Simulation summary

monoclinic ZnFeGe2O6 [#15] by HSE06 => calculated Eg^dir 1.56 eV, ρ 5.21 g/cm³, E_hull (compound itself excluded from the hull) 27 meV per atom
tetragonal AuSn5Se4 [#139] by r2SCAN+rVV10 => formation energy -0.4 eV atom⁻¹
CaZr2Ir2 [I4/mmm], (103) surface by r2SCAN => surface formation energy 1.3 J/m^2
AgZn2GaSe4 [I-42m] by HSE06 with spin-orbit coupling where it matters, averaged at 300 K, over all directions => average hole effective mass (HSE06) 0.75 m0
monoclinic Ti4CO5 [#12], neutral oxygen vacancy by r2SCAN with the RPA's correction => V_O formation energy (RPA-corrected) 5.35 eV
rhombohedral Zr3TiFe8 [#160] by r2SCAN => cell volume per atom 15 Å³/atom
BaPbTi2O6 [I4mm] by G0W0@r2SCAN => bandgap calculated with G0W0 3.69 eV
Zr2IrGa8 [P4/mmm] by r2SCAN => cell volume per atom 17 Å³/atom